Simulation summary

Task: estimate the DFT (r2SCAN) result for a CuInP₂S₆-type monolayer of AgAlP₂S₆ (nonpolar reference, fully relaxed) (remark: not checked against measurements; it has no polar well).
Answer: energy relative to the polar form -0.04 meV per 10-atom cell